With r2SCAN meta-GGA, we obtain for Hf₂CoNi (Fm-3m) a magnitude of the Hf spin magnetic moment with spin-orbit coupling of 0.15 Bohr magnetons, a magnitude of the Co spin magnetic moment with spin-orbit coupling of 1.39 Bohr magnetons, a magnitude of the Ni spin magnetic moment with spin-orbit coupling of 0.32 Bohr magnetons and a net spin moment with SOC of 0.44 μB per formula unit.

With r2SCAN meta-GGA, we obtain for NaBa₃NpO₆ (R-3c) a magnitude of the Np spin magnetic moment with spin-orbit coupling of 1.69 Bohr magnetons and a net spin moment with SOC of 1.88 μB per formula unit.

Calculations on AmCu₂ (P6/mmm) with r2SCAN meta-GGA yield a magnitude of the Am spin magnetic moment with spin-orbit coupling of 6.15 Bohr magnetons.

With r2SCAN meta-GGA, we obtain for Hf₄MnIn (C2/c) a magnitude of the Hf spin magnetic moment with spin-orbit coupling of 0.20 Bohr magnetons and a magnitude of the Mn spin magnetic moment with spin-orbit coupling of 2.17 Bohr magnetons.